Compound & Symmetry & Functional & Remark & Result \\
\hline
Mn$_2$Ir$_3$Al$_3$ & P4/mmm & r²SCAN & - & largest atomic moment 3.76 μB; magnetisation 0.00 T; size of the spin polarisation at Fermi level 0.00 %; lead of parallel spins over the best other order -172 meV per magnetic atom \\
V$_3$O$_5$F & Pmn2$_1$ & r2SCAN+U & - & largest atomic moment 1.38 μB; magnetisation 0.51 T; lead of parallel spins over the best other order 10 meV per magnetic atom \\
Cr2WO4Cl4 & I41/amd & r2SCAN+U & - & largest atomic moment 2.45 μB; magnetisation 0.00 T; lead of parallel spins over the best other order -6 meV per magnetic atom \\
ZnNi2GeO5 & C2 & r2SCAN+U & - & largest atomic moment 1.69 μB; magnetisation 0.00 T; lead of parallel spins over the best other order -51 meV per magnetic atom \\
Zr$_2$RuO$_6$ & Pc & r²SCAN & - & largest atomic moment 1.15 μB; magnetisation 0.01 T; size of the spin polarisation at Fermi level 15 % \\
Sc3Fe2RuGa9 & P4/mmm & r²SCAN & - & largest atomic moment 2.20 μB; magnetisation 0.00 T; size of the spin polarisation at Fermi level 0.00 %; lead of parallel spins over the best other order -121 meV per magnetic atom \\
Ca$_3$LaZrNb$_3$O$_{12}$ & Pc & r²SCAN & - & largest atomic moment 0.63 μB; magnetisation 0.00 T; size of the spin polarisation at Fermi level 0.00 %; lead of parallel spins over the best other order -27 meV per magnetic atom \\
Y$_2$TiO$_7$ & C2/m & r2SCAN+rVV10 & - & largest atomic moment 0.56 μB; magnetisation 0.00 T; lead of parallel spins over the best other order -1 meV per magnetic atom \\
Ga$_2$MoSe$_6$ & P1 & r2SCAN+rVV10 & - & largest atomic moment 0.13 μB; magnetisation 0.00 T; size of the spin polarisation at Fermi level 68 %; lead of parallel spins over the best other order 20 meV per magnetic atom \\
Y4V5Ni3 & R-3m & r²SCAN & - & largest atomic moment 2.05 μB; magnetisation 0.08 T; size of the spin polarisation at Fermi level 14 % \\
diiridium trioxide & Pm & r²SCAN & the magnetic order is undecided & largest atomic moment 0.19 μB; magnetisation 0.01 T; size of the spin polarisation at Fermi level 1 %; lead of parallel spins over the best other order 2 meV per magnetic atom \\
Mg2Cr5C3 & P21/m & r²SCAN & - & largest atomic moment 2.39 μB; magnetisation 0.00 T; size of the spin polarisation at Fermi level 0.00 % \\
Mn2Sc2S5 & P-4m2 & r2SCAN+rVV10 & - & largest atomic moment 4.21 μB; magnetisation 0.00 T; lead of parallel spins over the best other order -176 meV per magnetic atom \\
Ba$_2$In$_2$SnN$_4$ & C2/m & r²SCAN & - & largest atomic moment 0.24 μB; magnetisation 0.00 T; size of the spin polarisation at Fermi level 0.00 % \\
HfMnZn$_2$ & Pmm2 & r²SCAN & - & largest atomic moment 3.93 μB; magnetisation 0.00 T; size of the spin polarisation at Fermi level 0.00 %; lead of parallel spins over the best other order -36 meV per magnetic atom \\
Ni2GaAlS5 & Pmma & r2SCAN+rVV10 & - & largest atomic moment 1.33 μB; magnetisation 0.00 T; lead of parallel spins over the best other order -158 meV per magnetic atom \\
Nb2V4O9 & P-3c1 & r²SCAN & - & largest atomic moment 1.94 μB; magnetisation 0.00 T; lead of parallel spins over the best other order -158.3 meV per magnetic atom \\
ordered Sr$_{0.25}$Ca$_{0.75}$FeSn$_3$ & Pm$\bar{3}$n & r²SCAN & - & largest atomic moment 2.47 μB; magnetisation 0.00 T; size of the spin polarisation at Fermi level 0.00 %; lead of parallel spins over the best other order -54.5 meV per magnetic atom \\
CuTiO$_2$ & C2/m & r2SCAN+U & - & largest atomic moment 0.70 μB; magnetisation 0.00 T; lead of parallel spins over the best other order -14 meV per magnetic atom \\
ordered FeSn$_{0.5}$Ge$_{0.5}$ & P6mm & r²SCAN & the magnetic order is undecided & largest atomic moment 2.62 μB; magnetisation 0.00 T; size of the spin polarisation at Fermi level 0.00 %; lead of parallel spins over the best other order -2 meV per magnetic atom \\
ErCoGe & P4/nmm & r²SCAN & 4f moments left out & largest atomic moment 1.34 μB; magnetisation 0.00 T; size of the spin polarisation at Fermi level 0.00 %; lead of parallel spins over the best other order -40 meV per magnetic atom \\
Ni2IrO5 & Cc & r2SCAN+U & - & largest atomic moment 1.56 μB; magnetisation 0.14 T \\
LiMnGe & P6$_3$/mmc & r²SCAN & - & largest atomic moment 3.87 μB; magnetisation 1.00 T; size of the spin polarisation at Fermi level 21 %; lead of parallel spins over the best other order 62.3 meV per magnetic atom \\
CoRhBi3 & Cmmm & r2SCAN+rVV10 & - & largest atomic moment 2.05 μB; magnetisation 0.01 T; size of the spin polarisation at Fermi level 15 %; lead of parallel spins over the best other order -56 meV per magnetic atom \\